Relaxed structures from a DFT study of these cases:
- P on Si's site with added H near the interface of HfO2/SiO2 on Si(001)
- P on Si's site near the interface of HfO2/SiO2 on Si(001)

They can include metastable forms and reference structures, such as a clean host or a free molecule. Learned potentials proposed many of the starting structures, and made any amorphous part.

A periodic cell (H5Hf33O130PSi121, charge +1, net moment 1 μB), relaxed in HSE06:
290
Lattice="10.8885 0 0 0 10.8885 0 1.0762 -0.3654 37.9438" pbc="T T T"
O 2.838 2.744 0.192
O 8.322 8.117 0.241
Si 4.023 3.859 0.285
Si 9.459 9.274 0.26
Si 1.576 1.745 0.421
Si 1.994 7.073 0.361
Si 4.08 9.437 0.402
Si 7.191 6.985 0.492
Si 7.49 1.801 0.568
Si 9.136 3.589 0.606
Si 0.231 8.155 1.548
Si 2.81 0.079 1.63
Si 8.48 0.029 1.71
Si 5.658 2.783 1.66
Si 3.021 5.482 1.699
Si 5.622 8.24 1.703
Si 0.062 2.781 1.83
Si 8.284 5.396 1.812
Si 4.262 1.394 2.996
Si 1.519 4.185 3.019
Si 9.768 6.805 3.008
Si 1.514 9.548 2.995
Si 7.024 9.585 3.035
Si 4.334 6.849 3.078
Si 9.776 1.307 3.187
Si 6.908 4.099 3.162
Si 2.847 2.755 4.321
Si 5.622 0.021 4.388
Si 8.348 2.717 4.433
Si 0.213 5.498 4.439
Si 2.904 8.205 4.362
Si 8.384 8.181 4.37
Si 0.247 -0.041 4.489
Si 5.646 5.535 4.472
Si 4.011 4.345 5.585
Si 7.05 1.295 5.755
Si 1.596 1.383 5.785
Si 9.736 4.093 5.764
Si 7.048 6.832 5.814
Si 1.545 6.9 5.771
Si 4.264 9.537 5.763
Si 9.739 9.492 5.79
H 4.886 3.348 6.486
Si 2.952 0.028 7.143
Si 8.384 -0.039 7.11
Si 0.21 2.732 7.122
Si 8.406 5.453 7.146
Si 5.651 8.19 7.144
Si 2.84 5.551 7.156
Si 11.078 8.172 7.154
Si 5.912 2.457 7.37
Si 9.717 1.355 8.475
Si 1.56 4.109 8.502
Si 7.056 4.105 8.527
P 4.29 6.811 8.482
Si 9.75 6.803 8.53
Si 1.579 9.527 8.471
Si 7.029 9.536 8.522
Si 4.308 1.311 8.582
Si 11.069 -0.029 9.817
Si 2.962 2.78 9.828
Si 5.641 5.452 9.84
Si 2.96 8.174 9.837
Si 5.704 -0.007 9.905
Si 8.368 2.702 9.877
Si 11.092 5.431 9.882
Si 8.381 8.168 9.871
Si 1.571 1.368 11.061
Si 9.706 4.067 11.213
Si 1.598 6.796 11.197
Si 6.989 6.82 11.206
Si 4.38 9.49 11.211
Si 7.038 1.351 11.293
Si 4.306 4.108 11.259
Si 9.717 9.534 11.255
Si 2.97 0.058 12.378
Si 11.083 2.636 12.436
Si 5.684 2.73 12.639
Si 8.331 5.44 12.555
Si 2.973 5.513 12.604
Si 5.693 8.152 12.648
Si 11.125 8.168 12.552
Si 8.342 -0.051 12.691
Si 1.542 4.034 13.704
Si 1.674 9.595 13.733
Si 4.28 1.299 13.9
Si 9.793 1.312 13.922
Si 9.73 6.809 13.894
Si 7.011 4.113 14.018
Si 4.26 6.906 14.057
Si 7.016 9.469 14.149
Si 10.931 5.176 15.043
Si 2.633 2.509 15.057
Si 0.564 0.171 15.153
Si 8.724 2.954 15.174
Si 3.288 8.773 15.21
Si 5.106 10.397 15.213
Si 5.859 5.753 15.316
Si 8.257 7.836 15.454
O 1.575 1.379 15.567
O 9.836 4.079 15.625
O 7.076 6.753 15.728
H 0.82 5.815 16.125
O 3.054 3.317 16.393
O 8.172 2.184 16.496
O 11.216 10.239 16.547
H 5.382 -0.049 16.608
O 5.128 5.404 16.718
O 2.507 8.662 16.67
O 8.931 8.086 16.927
Si 1.3 9.364 17.532
Si 2.584 3.382 17.946
O 6.471 3.537 17.866
Si 7.86 2.715 17.999
O 10.047 5.918 17.971
O 1.067 3.99 18.054
Si 5.318 4.637 18.124
Si 9.803 7.504 18.187
O 11.242 8.242 18.197
O 2.658 1.899 18.549
O 9.222 3.485 18.457
O 3.825 4.205 18.612
Si 10.501 4.499 18.637
O 1.976 10.267 18.681
O 7.459 1.503 18.956
O 5.952 5.554 19.289
Si 2.064 0.767 19.522
O 9.029 7.755 19.61
O 11.447 1.266 19.882
O 6.659 10.083 19.968
O 10.709 4.734 20.204
Si 7.528 0.551 20.25
O 9.123 0.267 20.433
Si 6.381 5.192 20.814
O 2.932 0.605 20.862
Si 10.384 1.038 21.053
O 7.82 4.535 21.086
Si 9.2 7.997 21.213
Hf 5.992 8.811 21.303
O 5.271 4.172 21.44
O 6.374 6.67 21.497
O 7.069 1.217 21.635
O 10.364 8.953 21.593
O 3.246 5.776 21.671
Hf 9.711 4.474 21.829
O 10.03 2.424 21.888
O 4.147 8.244 21.868
O 7.855 8.569 22.026
O 9.312 6.584 22.055
O 2.847 3.166 22.175
Si 3.881 4.387 22.202
O 1.555 7.719 22.151
O 11.032 0.288 22.334
Si 3.015 7.206 22.371
O 5.408 10.276 22.578
Hf 3.133 1.054 22.782
O 11.274 4.82 23.147
Hf 0.695 9.248 23.125
Hf 7.576 6.653 23.323
O 2.589 9.976 23.278
Hf 6.575 0.865 23.529
O 4.887 1.955 23.575
O 1.578 1.836 23.719
O 6.467 5.03 23.827
O 3.835 4.62 23.854
O 8.851 4.882 23.938
Hf 10.431 1.559 23.95
O 8.401 2.003 24
O 3.349 7.232 24.043
O 5.878 7.629 24.036
Hf 4.438 9.213 24.129
Hf 1.838 3.846 24.179
Hf 10.421 6.048 24.731
O 11.457 7.844 24.658
O 10.635 10.629 24.734
O 8.724 7.455 24.78
O 6.213 10.174 24.896
Hf 7.494 3.626 25.016
Hf 5.038 5.939 24.991
O 3.704 0.351 25.064
O 10.998 3.082 25.259
O 6.57 1.696 25.528
O 1.371 5.501 25.455
Hf 4.532 2.209 25.709
O 2.707 3.023 25.893
O 5.58 4.027 25.932
Hf 2.151 7.333 26.011
O 3.703 8.793 26.026
O 6.691 6.288 26.33
O 3.75 6.045 26.509
O 8.605 9.782 26.519
O 9.781 6.011 26.606
Hf 6.823 -0.229 26.756
Hf 8.296 7.597 26.781
Hf 10.523 10.445 26.788
O 1.451 0.791 26.861
O 7.978 3.77 26.913
O 1.275 9.137 26.872
Hf 3.014 10.489 26.91
O 9.924 1.473 27.046
Hf 0.929 2.728 27.16
O 4.683 0.917 27.348
O 6.503 8.84 27.565
Hf 6.503 4.936 27.898
O 9.97 7.947 28.02
O 1.932 6.914 28.066
O 7.252 1.155 28.184
O 10.378 3.929 28.207
O 2.234 3.799 28.323
Hf 8.864 2.513 28.381
O 4.901 3.696 28.47
Hf 3.372 5.484 28.492
O 8.02 6.189 28.547
Hf 9.951 5.874 28.744
O 5.21 6.414 28.848
O 2.766 9.729 28.871
O 10.616 10.342 28.87
Hf 0.827 8.526 28.973
Hf 5.586 1.896 29.201
O 0.914 1.883 29.366
O 7.289 3.48 29.413
Hf 5.764 8.351 29.392
O 5.393 10.499 29.649
O 3.723 1.523 29.907
O 11.056 6.954 30.116
Hf 2.348 2.986 30.205
O 9.256 1.881 30.271
O 2.886 5.123 30.379
O 7.372 8.233 30.383
Hf 3.597 10.381 30.521
Hf 10.884 0.499 30.581
O 9.535 4.654 30.772
O 4.41 8.499 30.902
O 0.904 9.373 30.883
O 5.851 2.5 31.251
Hf 7.921 3.251 31.398
O 1.937 0.862 31.611
O 1.063 3.701 31.673
Si 7.711 8.425 31.946
Si 10.582 4.506 31.98
O 3.51 3.405 32.065
O 7.072 4.929 32.105
Hf 11.157 7.876 32.132
O 9.169 7.864 32.206
O 9.878 0.107 32.282
O 2.398 7.229 32.264
O 7.462 9.967 32.334
Si 4.824 2.609 32.514
Hf 2.515 5.203 32.456
O 7.82 1.726 32.65
O 11.24 5.827 32.62
O 3.21 9.856 32.705
O 6.509 7.603 32.766
Si 8.412 0.262 32.93
O 4.24 1.138 32.9
Si 2.735 0.487 32.996
O 4.732 5.968 32.958
Hf 4.059 7.971 32.955
O 9.787 3.6 33.102
Si 6.379 5.955 33.103
O 5.421 3.317 33.859
O 11.184 8.716 33.938
O 1.916 0.793 34.32
O 2.436 5.227 34.425
O 7.184 5.856 34.523
O 8.268 0.079 34.557
Si 9.988 3.445 34.752
O 3.421 7.645 34.823
O 11.508 2.891 35.12
O 8.801 2.512 35.291
O 9.626 4.912 35.314
O 9.261 7.465 35.274
O 3.483 2.53 35.365
Si 5.106 2.791 35.377
Si 2.448 6.482 35.432
Si 10.755 8.142 35.366
O 6.201 1.578 35.529
Si 1.952 1.954 35.454
Si 8.481 6.065 35.482
Si 7.812 1.251 35.561
O 11.835 7.007 35.755
O 5.429 3.787 36.636
O 10.792 9.224 36.618
O 1.864 1.255 36.919
O 2.878 5.919 36.905
O 7.858 6.004 36.988
O 8.129 0.791 37.074
H 5.773 9.652 37.127
H 10.7 3.661 37.23
O 4.065 7.936 37.914

A periodic cell (H5Hf33O130PSi121), relaxed in HSE06:
290
Lattice="10.8885 0 0 0 10.8885 0 1.0762 -0.3654 37.9438" pbc="T T T"
O 2.847 2.748 0.146
O 8.303 8.13 0.2
Si 4.021 3.877 0.276
Si 9.448 9.281 0.254
Si 1.59 1.749 0.415
Si 1.987 7.077 0.375
Si 4.087 9.417 0.429
Si 7.179 6.995 0.482
Si 7.499 1.813 0.575
Si 9.168 3.587 0.619
Si 0.221 8.168 1.541
Si 2.816 0.084 1.624
Si 5.663 2.818 1.639
Si 8.477 0.03 1.709
Si 3.013 5.482 1.71
Si 5.62 8.216 1.738
Si 8.276 5.403 1.779
Si 0.096 2.774 1.852
Si 4.253 1.442 2.96
Si 9.732 6.821 2.971
Si 1.517 9.549 2.993
Si 7.016 9.6 3.039
Si 1.542 4.185 3.063
Si 4.33 6.82 3.116
Si 9.779 1.303 3.189
Si 6.92 4.117 3.157
Si 5.614 0.09 4.331
Si 8.347 2.716 4.437
Si 2.915 2.784 4.387
Si 0.156 5.513 4.389
Si 2.902 8.205 4.37
Si 8.373 8.188 4.373
Si 0.251 -0.039 4.495
Si 5.636 5.484 4.522
Si 1.515 6.848 5.717
Si 4.288 9.603 5.695
Si 1.609 1.389 5.785
Si 6.973 1.371 5.769
Si 4.271 4.107 5.822
Si 9.731 4.104 5.764
Si 7.045 6.825 5.817
Si 9.727 9.503 5.793
Si 2.952 0.021 7.144
Si 8.35 -0.004 7.103
Si 5.648 2.731 7.145
Si 0.228 2.752 7.123
Si 2.851 5.502 7.067
Si 5.65 8.267 7.06
Si 8.394 5.443 7.17
Si 0.207 8.163 7.15
P 3.712 7.429 7.886
Si 4.319 1.372 8.513
Si 9.719 1.368 8.462
Si 7.051 4.032 8.507
Si 1.594 4.127 8.507
Si 9.754 6.806 8.526
Si 7.026 9.53 8.512
Si 1.541 9.562 8.487
H 4.872 6.085 9.17
Si 11.034 -0.005 9.814
Si 2.98 2.771 9.845
Si 2.912 8.231 9.83
Si 5.705 0.023 9.862
Si 8.379 2.678 9.86
Si 11.105 5.435 9.879
Si 8.376 8.153 9.877
Si 5.792 5.274 10.011
Si 1.581 1.353 11.061
Si 9.716 4.059 11.199
Si 1.635 6.779 11.193
Si 4.396 9.495 11.177
Si 7.055 1.326 11.291
Si 4.355 4.008 11.338
Si 7.055 6.78 11.264
Si 9.726 9.515 11.255
Si 2.995 0.045 12.379
Si 11.094 2.627 12.428
Si 8.401 5.434 12.604
Si 3.009 5.478 12.598
Si 5.71 8.144 12.627
Si 11.153 8.148 12.55
Si 8.354 -0.075 12.695
Si 5.712 2.655 12.705
Si 1.563 4.014 13.7
Si 1.698 9.58 13.734
Si 4.301 1.245 13.946
Si 9.807 1.299 13.917
Si 9.795 6.795 13.939
Si 7.046 4.091 14.031
Si 4.281 6.889 14.043
Si 7.025 9.447 14.15
Si 0.58 0.158 15.146
Si 2.646 2.483 15.057
Si 10.984 5.152 15.075
Si 8.761 2.945 15.185
Si 3.299 8.736 15.215
Si 5.117 10.342 15.248
Si 5.885 5.74 15.304
Si 8.276 7.821 15.452
O 1.577 1.369 15.59
O 9.879 4.059 15.66
O 7.102 6.732 15.743
H 0.886 5.753 16.169
O 3.058 3.305 16.396
O 8.207 2.173 16.514
O 11.226 10.223 16.546
H 5.391 -0.118 16.649
O 5.143 5.394 16.711
O 2.509 8.628 16.681
O 8.93 8.084 16.944
Si 1.307 9.347 17.525
Si 2.598 3.372 17.944
O 6.492 3.535 17.88
Si 7.879 2.711 18.002
O 10.056 5.914 17.985
O 1.083 3.979 18.082
Si 5.33 4.632 18.112
Si 9.808 7.501 18.189
O 11.244 8.24 18.218
O 9.234 3.479 18.489
O 2.674 1.893 18.561
O 3.842 4.194 18.613
Si 10.514 4.495 18.643
O 1.983 10.255 18.681
O 7.47 1.502 18.966
O 5.954 5.552 19.289
Si 2.069 0.754 19.514
O 9.032 7.746 19.62
O 0.563 1.256 19.881
O 6.665 10.08 19.974
O 10.718 4.739 20.215
Si 7.533 0.548 20.252
O 9.126 0.258 20.45
Si 6.377 5.188 20.809
O 2.929 0.595 20.864
Si 10.392 1.033 21.052
O 7.817 4.537 21.098
Si 9.199 7.99 21.217
Hf 5.993 8.803 21.298
O 5.268 4.169 21.442
O 6.367 6.664 21.499
O 7.07 1.214 21.638
O 10.354 8.953 21.614
O 3.243 5.774 21.673
Hf 9.712 4.471 21.824
O 10.035 2.419 21.89
O 4.146 8.242 21.877
O 7.85 8.559 22.03
O 9.315 6.58 22.066
O 2.842 3.164 22.175
Si 3.878 4.383 22.2
O 1.553 7.718 22.153
O 11.046 0.288 22.335
Si 3.013 7.204 22.373
O 5.414 10.267 22.577
Hf 3.128 1.052 22.777
Hf 0.695 9.248 23.13
O 11.27 4.817 23.151
Hf 7.573 6.645 23.321
O 2.591 9.973 23.283
Hf 6.573 0.861 23.526
O 4.885 1.949 23.571
O 1.578 1.835 23.725
O 6.463 5.024 23.828
Hf 10.431 1.558 23.948
O 3.833 4.615 23.854
O 8.848 4.879 23.946
O 8.4 2 24.001
O 3.345 7.227 24.045
O 5.875 7.622 24.04
Hf 4.439 9.208 24.126
Hf 1.835 3.845 24.18
Hf 10.417 6.048 24.73
O 11.454 7.843 24.662
O 10.632 10.628 24.734
O 8.718 7.453 24.78
O 6.21 10.17 24.896
Hf 7.492 3.623 25.016
Hf 5.035 5.935 24.991
O 3.703 0.35 25.066
O 10.996 3.078 25.26
O 6.567 1.694 25.526
O 1.367 5.5 25.457
Hf 4.529 2.206 25.704
O 2.705 3.022 25.896
O 5.577 4.024 25.933
Hf 2.149 7.332 26.012
O 3.7 8.791 26.024
O 6.687 6.288 26.331
O 3.747 6.042 26.509
O 8.6 9.783 26.519
O 9.778 6.013 26.605
Hf 6.819 -0.227 26.756
Hf 8.293 7.597 26.78
Hf 10.519 10.444 26.789
O 1.448 0.789 26.859
O 7.976 3.772 26.911
O 1.273 9.138 26.871
Hf 3.011 10.488 26.909
O 9.92 1.472 27.046
Hf 0.928 2.727 27.163
O 4.682 0.918 27.346
O 6.496 8.843 27.563
Hf 6.502 4.937 27.898
O 9.968 7.951 28.017
O 1.934 6.918 28.066
O 7.25 1.158 28.183
O 10.376 3.931 28.202
O 2.231 3.803 28.322
Hf 8.863 2.515 28.38
O 4.898 3.703 28.472
Hf 3.371 5.484 28.495
O 8.017 6.192 28.545
Hf 9.949 5.876 28.745
O 5.209 6.418 28.848
O 2.765 9.734 28.872
O 10.613 10.344 28.868
Hf 0.825 8.528 28.974
Hf 5.583 1.898 29.202
O 0.91 1.885 29.36
O 7.288 3.484 29.409
Hf 5.758 8.356 29.391
O 5.392 10.508 29.65
O 3.717 1.529 29.898
O 11.057 6.955 30.109
Hf 2.343 2.99 30.206
O 9.257 1.887 30.267
O 2.882 5.124 30.377
O 7.369 8.242 30.375
Hf 3.595 10.388 30.523
Hf 10.881 0.502 30.582
O 9.535 4.663 30.761
O 4.405 8.507 30.898
O 0.899 9.376 30.88
O 5.845 2.507 31.243
Hf 7.919 3.259 31.398
O 1.932 0.866 31.604
O 1.056 3.704 31.67
Si 7.708 8.428 31.94
Si 10.577 4.513 31.975
O 3.504 3.407 32.061
O 7.06 4.939 32.082
Hf 11.155 7.881 32.137
O 9.166 7.865 32.191
O 9.872 0.114 32.278
O 2.395 7.232 32.258
O 7.461 9.97 32.33
Si 4.82 2.611 32.51
Hf 2.513 5.207 32.462
O 7.812 1.727 32.633
O 11.238 5.831 32.615
O 3.199 9.859 32.699
O 6.503 7.607 32.754
Si 8.406 0.268 32.93
O 4.237 1.135 32.877
O 4.726 5.973 32.947
Si 2.728 0.491 32.994
Hf 4.052 7.975 32.96
O 9.771 3.613 33.091
Si 6.374 5.958 33.092
O 5.421 3.318 33.848
O 11.177 8.73 33.929
O 1.908 0.799 34.312
O 2.437 5.236 34.422
O 7.184 5.856 34.502
O 8.256 0.089 34.553
Si 9.981 3.455 34.749
O 3.415 7.649 34.817
O 11.504 2.9 35.094
O 9.254 7.473 35.243
O 3.477 2.539 35.333
O 8.791 2.521 35.268
O 9.619 4.923 35.306
Si 1.947 1.964 35.45
Si 5.101 2.804 35.377
Si 2.442 6.488 35.44
Si 10.745 8.154 35.361
O 6.196 1.59 35.525
Si 8.472 6.077 35.476
Si 7.807 1.261 35.567
O 11.824 7.011 35.729
O 5.417 3.815 36.615
O 10.787 9.233 36.604
O 1.86 1.271 36.91
O 2.865 5.929 36.907
O 7.833 6.029 36.966
O 8.143 0.807 37.069
H 10.721 3.635 37.228
H 5.806 9.62 37.158
O 4.067 7.93 37.908

A periodic cell (H5Hf33O130PSi121, charge +1, net moment 1 μB), relaxed in HSE06:
290
Lattice="10.8885 0 0 0 10.8885 0 1.0762 -0.3654 37.9438" pbc="T T T"
O 2.869 2.737 0.191
O 8.328 8.123 0.244
Si 4.046 3.86 0.281
Si 9.472 9.272 0.255
Si 1.607 1.738 0.421
Si 2.014 7.064 0.363
Si 4.114 9.409 0.425
Si 7.214 6.974 0.494
Si 7.521 1.806 0.568
Si 9.192 3.583 0.619
Si 2.842 0.07 1.636
Si 0.249 8.156 1.553
Si 8.496 0.025 1.716
Si 5.688 2.793 1.664
Si 3.039 5.474 1.716
Si 5.643 8.201 1.741
Si 8.324 5.392 1.813
Si 0.114 2.771 1.863
Si 4.283 1.402 2.988
Si 9.796 6.805 3.009
Si 1.533 9.544 2.997
Si 7.044 9.574 3.035
Si 1.577 4.171 3.062
Si 4.348 6.816 3.121
Si 9.792 1.301 3.19
Si 6.939 4.112 3.163
Si 5.648 0.036 4.372
Si 8.36 2.71 4.443
Si 2.942 2.772 4.396
Si 0.239 5.498 4.448
Si 2.912 8.198 4.383
Si 8.4 8.174 4.385
Si 0.265 -0.041 4.499
Si 5.649 5.478 4.53
Si 4.276 9.571 5.738
Si 1.614 1.393 5.782
Si 6.992 1.355 5.771
Si 4.287 4.103 5.825
Si 9.752 4.098 5.758
Si 7.05 6.829 5.819
Si 1.594 6.852 5.796
Si 9.745 9.502 5.79
Si 8.371 -0.005 7.109
Si 0.231 2.749 7.134
Si 5.67 2.728 7.138
Si 5.651 8.241 7.124
Si 2.962 0.045 7.157
Si 8.42 5.447 7.16
Si 2.956 5.497 7.182
Si 0.208 8.161 7.159
Si 4.325 1.401 8.523
Si 9.736 1.355 8.468
Si 7.075 4.038 8.47
Si 1.579 4.128 8.516
Si 9.744 6.819 8.532
P 4.265 6.934 8.451
Si 1.566 9.55 8.467
Si 7.035 9.553 8.515
H 4.475 4.442 8.633
Si 5.447 5.26 9.653
Si 11.044 -0.043 9.826
Si 2.947 8.224 9.832
Si 5.697 0.038 9.867
Si 8.383 2.687 9.86
Si 2.949 2.773 9.862
Si 11.088 5.443 9.884
Si 8.326 8.136 9.886
Si 1.55 1.355 11.061
Si 6.857 6.723 11.089
Si 9.686 4.08 11.197
Si 1.609 6.803 11.188
Si 4.376 9.532 11.188
Si 9.687 9.505 11.243
Si 7.037 1.354 11.285
Si 4.298 4.056 11.321
Si 2.959 0.063 12.396
Si 11.059 2.637 12.433
Si 8.272 5.458 12.512
Si 11.113 8.157 12.548
Si 2.967 5.504 12.613
Si 5.684 8.137 12.596
Si 8.329 -0.063 12.684
Si 5.684 2.704 12.678
Si 1.522 4.032 13.696
Si 1.662 9.583 13.732
Si 4.277 1.283 13.924
Si 9.776 1.305 13.914
Si 9.7 6.79 13.864
Si 7.009 4.115 14.014
Si 4.251 6.916 14.035
Si 6.996 9.448 14.12
Si 10.909 5.174 15.034
Si 2.62 2.509 15.057
Si 0.554 0.169 15.154
Si 8.716 2.952 15.179
Si 3.274 8.762 15.216
Si 5.098 10.371 15.222
Si 5.847 5.758 15.309
Si 8.248 7.829 15.442
O 1.56 1.38 15.564
O 9.831 4.07 15.635
O 7.065 6.752 15.73
H 0.793 5.832 16.108
O 3.037 3.323 16.391
O 8.165 2.179 16.5
O 11.209 10.238 16.548
H 5.398 -0.09 16.617
O 5.109 5.414 16.711
O 2.493 8.651 16.676
O 8.927 8.084 16.914
Si 1.29 9.361 17.534
Si 2.575 3.386 17.945
O 6.468 3.553 17.851
Si 7.849 2.722 17.998
O 10.036 5.92 17.97
O 1.059 3.994 18.055
Si 5.308 4.646 18.116
Si 9.791 7.506 18.181
O 11.228 8.246 18.204
O 2.651 1.903 18.548
O 9.214 3.487 18.46
O 3.819 4.207 18.608
Si 10.492 4.502 18.636
O 1.969 10.268 18.68
O 7.436 1.521 18.964
O 5.942 5.56 19.285
Si 2.058 0.769 19.52
O 9.013 7.758 19.604
O 11.442 1.268 19.882
O 6.651 10.09 19.967
Si 7.518 0.558 20.249
O 10.703 4.739 20.202
O 9.114 0.274 20.424
Si 6.375 5.196 20.807
O 2.927 0.607 20.859
Si 10.376 1.041 21.049
O 7.814 4.54 21.08
Si 9.193 7.999 21.207
Hf 5.987 8.814 21.3
O 5.268 4.175 21.436
O 6.369 6.673 21.493
O 7.066 1.218 21.639
O 10.359 8.953 21.587
O 3.243 5.778 21.669
Hf 9.704 4.476 21.826
O 10.024 2.427 21.886
O 4.144 8.246 21.871
O 7.849 8.573 22.023
O 9.305 6.586 22.051
O 1.551 7.721 22.148
O 2.845 3.167 22.174
Si 3.879 4.389 22.199
O 11.019 0.288 22.331
Si 3.011 7.207 22.369
O 5.403 10.278 22.577
Hf 3.132 1.055 22.778
O 11.27 4.821 23.144
Hf 0.689 9.249 23.12
Hf 7.572 6.654 23.32
O 2.584 9.978 23.276
Hf 6.572 0.865 23.53
O 4.885 1.957 23.575
O 1.574 1.835 23.713
O 6.464 5.031 23.825
Hf 10.427 1.559 23.948
O 3.833 4.622 23.851
O 8.848 4.883 23.936
O 8.398 2.004 24
O 3.344 7.232 24.041
O 5.874 7.629 24.036
Hf 4.434 9.213 24.127
Hf 1.835 3.847 24.174
Hf 10.418 6.049 24.726
O 11.454 7.845 24.655
O 10.634 10.63 24.733
O 8.721 7.455 24.777
O 6.211 10.172 24.895
Hf 7.492 3.627 25.015
Hf 5.036 5.939 24.989
O 3.703 0.35 25.063
O 10.997 3.082 25.256
O 6.568 1.696 25.528
O 1.369 5.501 25.451
Hf 4.53 2.209 25.707
O 2.705 3.023 25.889
O 5.577 4.027 25.931
Hf 2.148 7.333 26.007
O 3.701 8.791 26.024
O 6.691 6.287 26.329
O 3.747 6.045 26.508
O 8.604 9.783 26.517
O 9.78 6.012 26.603
Hf 6.822 -0.23 26.755
Hf 8.296 7.597 26.778
Hf 10.523 10.446 26.786
O 1.452 0.791 26.861
O 7.978 3.77 26.911
O 1.274 9.137 26.87
Hf 3.014 10.488 26.908
O 9.925 1.473 27.044
Hf 0.93 2.728 27.157
O 4.683 0.917 27.348
O 6.505 8.838 27.564
Hf 6.504 4.935 27.896
O 9.971 7.947 28.017
O 1.929 6.912 28.064
O 7.254 1.154 28.183
O 10.379 3.929 28.204
O 2.236 3.799 28.321
Hf 8.865 2.513 28.378
O 4.903 3.695 28.47
Hf 3.371 5.485 28.49
O 8.021 6.188 28.546
Hf 9.953 5.875 28.74
O 5.211 6.414 28.847
O 2.769 9.727 28.869
O 10.618 10.342 28.869
Hf 0.828 8.527 28.97
Hf 5.588 1.894 29.199
O 0.918 1.883 29.367
O 7.291 3.48 29.412
Hf 5.769 8.35 29.392
O 5.394 10.495 29.647
O 3.726 1.52 29.908
O 11.057 6.955 30.114
Hf 2.354 2.986 30.203
O 9.259 1.88 30.269
O 2.89 5.123 30.378
O 7.377 8.234 30.384
Hf 3.599 10.377 30.52
Hf 10.888 0.499 30.58
O 9.541 4.651 30.773
O 4.415 8.497 30.903
O 0.911 9.373 30.881
O 5.858 2.496 31.25
Hf 7.926 3.25 31.395
O 1.942 0.86 31.614
O 1.071 3.7 31.673
Si 7.718 8.426 31.947
Si 10.59 4.505 31.979
O 3.519 3.406 32.063
O 7.08 4.929 32.105
Hf 11.164 7.875 32.128
O 9.177 7.866 32.207
O 9.885 0.108 32.282
O 2.406 7.227 32.264
O 7.468 9.969 32.337
Si 4.831 2.607 32.513
Hf 2.523 5.202 32.455
O 11.248 5.826 32.618
O 7.828 1.728 32.652
O 3.217 9.854 32.706
O 6.518 7.603 32.768
Si 8.419 0.264 32.931
O 4.247 1.138 32.902
Si 2.742 0.485 32.998
O 4.741 5.968 32.96
Hf 4.067 7.97 32.955
O 9.8 3.6 33.105
Si 6.389 5.955 33.104
O 5.432 3.314 33.857
O 11.196 8.713 33.936
O 1.928 0.79 34.325
O 2.445 5.225 34.425
O 7.197 5.854 34.523
O 8.279 0.081 34.559
Si 10.003 3.445 34.753
O 3.431 7.643 34.825
O 11.523 2.89 35.123
O 8.816 2.514 35.293
O 9.641 4.912 35.319
O 9.273 7.464 35.274
O 3.497 2.53 35.368
Si 5.12 2.792 35.377
Si 2.46 6.479 35.433
Si 10.767 8.139 35.364
O 6.216 1.582 35.536
Si 1.966 1.954 35.457
Si 8.494 6.062 35.482
Si 7.827 1.254 35.564
O 11.847 7.005 35.758
O 5.441 3.795 36.632
O 10.804 9.222 36.615
O 1.881 1.259 36.926
O 2.891 5.915 36.907
O 7.873 6.002 36.989
O 8.153 0.797 37.077
H 10.757 3.653 37.242
H 5.831 9.617 37.159
O 4.093 7.921 37.922
